Computed values

Ba2VO(AsO4)2 (space group P21) by r²SCAN+U (remark: the magnetic order is undecided) → maximum local magnetic moment 0.73 μB, saturation magnetic polarisation J_s 0.06 T, energy of the lowest non-ferromagnetic order relative to the ferromagnetic state 0.0 meV per magnetic atom
FeHf(PO4)2 (space group C2/m) by r²SCAN+U → maximum local magnetic moment 3.39 μB, saturation magnetic polarisation J_s 0.32 T, energy of the lowest non-ferromagnetic order relative to the ferromagnetic state 0.0 meV per magnetic atom
NiO2H (space group No. 11) by r²SCAN+U → maximum local magnetic moment 1.65 μB, saturation magnetic polarisation J_s 0.34 T, energy of the lowest non-ferromagnetic order relative to the ferromagnetic state 4 meV per magnetic atom
Rb2Mn3Se4 (space group C222) by r2SCAN → maximum local magnetic moment 4.22 μB, saturation magnetic polarisation J_s 0.23 T, energy of the lowest non-ferromagnetic order relative to the ferromagnetic state -296 meV per magnetic atom